Computed values

crystal & symmetry & case & theory & remark & highest Γ-point phonon frequency [cm-1] \\
\hline
RuAl2 & I4/mmm & at 5 GPa & LDA & without LO-TO splitting & 470 \\